compound  symmetry  method  result
L10 PdHg  -  r²SCAN  logarithmic average phonon frequency ω$_{log}$ in r2SCAN 9.5 meV; r2SCAN-calculated λ × mean-squared phonon energy 20 meV²
tetragonal YAu$_{2}$  I4/mmm, #139  r²SCAN  logarithmic average phonon frequency ω$_{log}$ in r2SCAN 9.6 meV; electron–phonon coupling constant times mean square phonon energy 34 meV²
tetragonal NaIr$_{2}$Si$_{2}$  I4/mmm, #139  r²SCAN  logarithmic average phonon frequency ω$_{log}$ in r2SCAN 17.3 meV; defect-free London length λ$_{L}$ with the r2SCAN functional 56 nm; ξ$_{0}$ (clean limit, r2SCAN) 841 nm; r2SCAN-calculated λ × mean-squared phonon energy 334 meV²
tetragonal LiTi$_{2}$Rh$_{4}$In  P4/mmm, #123  r²SCAN  logarithmic average phonon frequency ω$_{log}$ in r2SCAN 17.9 meV; electron–phonon coupling constant times mean square phonon energy 43 meV²
cubic Ca$_{2}$RhH$_{6}$  Fm-3m, #225  r²SCAN  logarithmic average phonon frequency ω$_{log}$ in r2SCAN 60.5 meV; r2SCAN-calculated λ × mean-squared phonon energy 3105 meV²
tetragonal AcRu$_{2}$In$_{2}$B  P4/mmm, #123  r²SCAN  logarithmic average phonon frequency ω$_{log}$ in r2SCAN 13.1 meV; electron–phonon coupling constant times mean square phonon energy 67 meV²
tetragonal YNb$_{7}$Zn$_{2}$  P4/mmm, #123  r²SCAN  logarithmic average phonon frequency ω$_{log}$ in r2SCAN 10.6 meV; clean-limit London penetration depth 66 nm; ξ$_{0}$ (clean limit, r2SCAN) 9 nm; Fermi-surface variation of the superconducting energy gap Δ calculated with r2SCAN 29 %; r2SCAN-calculated λ × mean-squared phonon energy 358 meV²
RaAu2  P6/mmm  r²SCAN  logarithmic average phonon frequency ω$_{log}$ in r2SCAN 6.0 meV; r2SCAN-calculated λ × mean-squared phonon energy 13 meV²
cubic Mo$_{3}$Re  Fm-3m, #225  r²SCAN  logarithmic average phonon frequency ω$_{log}$ in r2SCAN 18.8 meV; defect-free London length λ$_{L}$ with the r2SCAN functional 32 nm; ξ$_{0}$ (clean limit, r2SCAN) 34 nm; Fermi-surface variation of the superconducting energy gap Δ calculated with r2SCAN 40 %; r2SCAN-calculated λ × mean-squared phonon energy 411 meV²
hexagonal ZrBeSi  P6$_{3}$/mmc, #194  r²SCAN  logarithmic average phonon frequency ω$_{log}$ in r2SCAN 30.1 meV; r2SCAN-calculated λ × mean-squared phonon energy 169 meV²
orthorhombic Sr$_{2}$Rh$_{3}$Ir$_{2}$B$_{4}$  Fmmm, #69  r²SCAN  logarithmic average phonon frequency ω$_{log}$ in r2SCAN 25.4 meV; defect-free London length λ$_{L}$ with the r2SCAN functional 81 nm; ξ$_{0}$ (clean limit, r2SCAN) 25 nm; Fermi-surface variation of the superconducting energy gap Δ calculated with r2SCAN 91 %; r2SCAN-calculated λ × mean-squared phonon energy 1083 meV²
tetragonal CaPtSi$_{3}$  I4mm, #107  r²SCAN  logarithmic average phonon frequency ω$_{log}$ in r2SCAN 20.5 meV; defect-free London length λ$_{L}$ with the r2SCAN functional 50 nm; ξ$_{0}$ (clean limit, r2SCAN) 411 nm; Fermi-surface variation of the superconducting energy gap Δ calculated with r2SCAN 38 %; r2SCAN-calculated λ × mean-squared phonon energy 376 meV²
cubic CaMgRhH$_{6}$  F-43m, #216  r²SCAN  logarithmic average phonon frequency ω$_{log}$ in r2SCAN 38.5 meV; defect-free London length λ$_{L}$ with the r2SCAN functional 92 nm; ξ$_{0}$ (clean limit, r2SCAN) 5 nm; Fermi-surface variation of the superconducting energy gap Δ calculated with r2SCAN 9 %; r2SCAN-calculated λ × mean-squared phonon energy 8840 meV²; thermodynamic critical magnetic field at 0 K 504 mT
tetragonal CaPt$_{3}$As  P4/nmm, #129  r²SCAN  logarithmic average phonon frequency ω$_{log}$ in r2SCAN 8.5 meV; clean-limit London penetration depth 73 nm; ξ$_{0}$ (clean limit, r2SCAN) 57 nm; Fermi-surface variation of the superconducting energy gap Δ calculated with r2SCAN 65 %; r2SCAN-calculated λ × mean-squared phonon energy 104 meV²
rhombohedral ErNb$_{4}$C$_{5}$  R-3m, #166  r²SCAN  logarithmic average phonon frequency ω$_{log}$ in r2SCAN 23.9 meV; defect-free London length λ$_{L}$ with the r2SCAN functional 60 nm; ξ$_{0}$ (clean limit, r2SCAN) 21 nm; Fermi-surface variation of the superconducting energy gap Δ calculated with r2SCAN 35 %; r2SCAN-calculated λ × mean-squared phonon energy 1345 meV²; defect-free depairing current density j$_{dp}$ 132 MA/cm²
cubic La$_{6}$YTh  Fm-3m, #225  r²SCAN  logarithmic average phonon frequency ω$_{log}$ in r2SCAN 6.1 meV; defect-free London length λ$_{L}$ with the r2SCAN functional 108 nm; ξ$_{0}$ (clean limit, r2SCAN) 6 nm; Fermi-surface variation of the superconducting energy gap Δ calculated with r2SCAN 19 %; r2SCAN-calculated λ × mean-squared phonon energy 113 meV²
SrLaRh4  F-43m  r²SCAN  logarithmic average phonon frequency ω$_{log}$ in r2SCAN 13.0 meV; defect-free London length λ$_{L}$ with the r2SCAN functional 56 nm; ξ$_{0}$ (clean limit, r2SCAN) 568 nm; r2SCAN-calculated λ × mean-squared phonon energy 95 meV²
orthorhombic CaIrAl  Cmcm, #63  r²SCAN  logarithmic average phonon frequency ω$_{log}$ in r2SCAN 12.7 meV; defect-free London length λ$_{L}$ with the r2SCAN functional 47 nm; ξ$_{0}$ (clean limit, r2SCAN) 4385 nm; r2SCAN-calculated λ × mean-squared phonon energy 128 meV²
Ti2TcB2  P4/mbm  r²SCAN  logarithmic average phonon frequency ω$_{log}$ in r2SCAN 38.3 meV; r2SCAN-calculated λ × mean-squared phonon energy 405 meV²
monoclinic YCH  C2/m, #12  r²SCAN  logarithmic average phonon frequency ω$_{log}$ in r2SCAN 31.2 meV; defect-free London length λ$_{L}$ with the r2SCAN functional 69 nm; ξ$_{0}$ (clean limit, r2SCAN) 310 nm; Fermi-surface variation of the superconducting energy gap Δ calculated with r2SCAN 60 %; r2SCAN-calculated λ × mean-squared phonon energy 1661 meV²
tetragonal AuTl$_{2}$  I4/mcm, #140  r²SCAN  logarithmic average phonon frequency ω$_{log}$ in r2SCAN 3.6 meV; defect-free London length λ$_{L}$ with the r2SCAN functional 54 nm; ξ$_{0}$ (clean limit, r2SCAN) 206 nm; Fermi-surface variation of the superconducting energy gap Δ calculated with r2SCAN 15 %; r2SCAN-calculated λ × mean-squared phonon energy 24 meV²
rhombohedral CdSn$_{3}$P$_{8}$  R-3, #148  r²SCAN  logarithmic average phonon frequency ω$_{log}$ in r2SCAN 18.9 meV; r2SCAN-calculated λ × mean-squared phonon energy 238 meV²
monoclinic BaLaPt$_{2}$  P2$_{1}$/m, #11  r²SCAN  logarithmic average phonon frequency ω$_{log}$ in r2SCAN 8.0 meV; electron–phonon coupling constant times mean square phonon energy 26 meV²